Computed values

compound	symmetry	theory	states at the Fermi level [per eV per atom]
Sc2Se	C2/m, monoclinic	r2SCAN meta-GGA	0.66
Ag3Mg3Zn2	Immm, orthorhombic	r2SCAN meta-GGA	0.23